First-principles data

formula	symmetry	method	volume [Å^3/atom]
Y<sub>5</sub>Mo<sub>2</sub>Se<sub>12</sub>	C2/m	DFT-PBEsol	25.2